When a Na_Mg-N_O pair in MgO (charge state +4, Cs symmetry) is calculated with HSE06 at r2SCAN's lattice, the mean distance from N to 3 O neighbours (for the defect's N) is 1.416 Å and the mean distance from Na to 3 O neighbours (for the defect's Na) is 2.104 Å.